Simulation summary

Within r2SCAN+rVV10, CoNi7Si4 (P-3m1) (at 20 GPa) is found to have a calculated band gap of 0.0 eV.